[HSE06 hybrid DFT] Au5Ge (space group P-1): mean atomic volume = 17.7 Å3/atom
[HSE06 hybrid DFT] Rh-Pd compound RhPd₅ (space group P4/mmm, no. 123), (100)-plane biaxial strain: -2%: lowest zone-center optical phonon frequency (negative if imaginary) = 66.22 cm⁻¹
[PET-MAD-S 1.6 (machine-learned potential)] Cd₄SSe₂Te (space group P4̄m2, no. 115) (remark: without LO-TO splitting): maximum zone-center phonon frequency (no LO-TO splitting) = 244 cm⁻¹
[r2SCAN+rVV10] hafnium vanadium nickel germanide HfVNi₂Ge₄ (space group P4mm, no. 99): spin polarisation of the electronic states near the Fermi level = -33.23 %, maximum local spin moment = 0.945 μ_B